Formula & Symmetry & Case & Theory & Result \\
\hline
K$_4$SiGeP$_4$ & I222, No. 23 & uniaxial strain ε = -2% along [001] & optB86b-vdW & computed smallest direct gap 1.463 eV \\
NaLi2O3 & R32 & - & HSE & volume 10 Å³/atom \\